Ra2AcTaO6 (C2/m)
functional: r2SCAN meta-GGA
calculated E_g (direct): 4.14 eV

LiNH3I (No. 36)
functional: vdW-DF-cx
density ρ: 2.56 g cm⁻³
formation energy with respect to competing phases: -48 meV per atom

RhMg6Ge2H6 (No. 164)
functional: r2SCAN meta-GGA
r2SCAN square-wire resistivity ρ (w = 8 nm, T = 300 K): 72.5 μΩ cm

PtCoO2 (No. 166)
functional: r2SCAN+rVV10
flat-surface solar absorptance: 47 %
Q_LSP (−ε′/ε″) at 633 nm: 0.00
R at 633 nm: 44 %

Nb3Te2 (No. 139)
functional: r2SCAN+rVV10
density ρ: 7.86 g cm⁻³
formation energy with respect to competing phases: -1 meV per atom
cohesive energy of the solid: 5.48 eV atom⁻¹
D(E_F): 0.51 per eV per atom

HgLi2SiTe4 (No. 82), wavelength: 2090
functional: at 2090 nm, r2SCAN carried to HSE06's gap by Miller's rule
maximum phase-matched d_eff at 2090 nm: 56.27 pm/V
nonlinear optical figure of merit d²/n³ for phase matching at 2090 nm: 184.861 pm²/V²
powder d_eff (λ = 2090 nm): 47.84 pm/V
maximum SHG coefficient d for parallel pump and harmonic polarizations at 2090 nm: 65.36 pm/V

Ca2GeAsN2 (No. 99)
functional: r2SCAN meta-GGA
V/N: 16.0 A^3/atom

WCaO4 (No. 13)
functional: HSE06 hybrid DFT
calculated E_g (direct): 5.10 eV

MoHg2O4 (No. 63)
functional: r2SCAN meta-GGA
electron effective mass for density of states calculations: 1.01 mₑ
m*_e along the lightest axis: 0.50 mₑ
m*_e along the heaviest axis: 1.63 mₑ
energy separation to the next conduction band at the CBM: 0.85 eV
DOS effective mass m_d* for holes: 1.03 mₑ
smallest principal effective mass of holes: 0.71 mₑ

Cu9Li4K2Si5 (No. 129)
functional: r2SCAN meta-GGA
calculated E_g: 0.00 eV

Li3Ge2Cl7 (No. 1)
functional: DFT (PBEsol)
formation energy from the elements: -1.35 eV atom⁻¹

VUCsO6 (No. 57)
functional: r2SCAN meta-GGA
net magnetization: 0.00 Bohr magnetons per atom